Q: What does r2SCAN give for Ga in dilute solid solution in Ir4Fe (space group I4/m, #87)?
A: The solution enthalpy ΔH_sol of gallium is -0.55 eV, the E_sol(Ga) at the solubility limit is 0.42 eV and the lattice volume change per dissolved gallium atom is 1.7 Å^3.

Q: What does r2SCAN give for Ga in dilute solid solution in Mo3Si4 (space group I4/mmm, #139)?
A: The solution enthalpy ΔH_sol of gallium is 0.08 eV, the E_sol(Ga) at the solubility limit is 0.22 eV and the lattice volume change per dissolved gallium atom is 2.0 Å^3.

Q: What does r2SCAN give for a dilute Ga solute in C40 TaSi2 (space group P6422)?
A: The solution enthalpy ΔH_sol of gallium is 0.08 eV, the E_sol(Ga) at the solubility limit is 0.08 eV, the lattice volume change per dissolved gallium atom is 2.7 Å^3 and the solution enthalpy difference (at saturation minus from the element) is 0.00 eV.

Task: estimate the r2SCAN result for Ga in dilute solid solution in MoGe2 (space group Pnma, #62).
Answer: solution enthalpy ΔH_sol of gallium -0.02 eV, E_sol(Ga) at the solubility limit 0.18 eV, lattice volume change per dissolved gallium atom 0.0 Å^3 and solution enthalpy difference (at saturation minus from the element) 0.19 eV

Task: estimate the r2SCAN result for Ga in dilute solid solution in ordered TiGe1.5Si0.5 (space group Pmma, #51).
Answer: solution enthalpy ΔH_sol of gallium -0.52 eV, E_sol(Ga) at the solubility limit -0.44 eV and lattice volume change per dissolved gallium atom 1.2 Å^3

Q: What does r2SCAN give for Ga in dilute solid solution in IrCo2 (space group Cm, #8)?
A: The solution enthalpy ΔH_sol of gallium is -0.48 eV, the E_sol(Ga) at the solubility limit is 0.38 eV and the lattice volume change per dissolved gallium atom is 2.5 Å^3.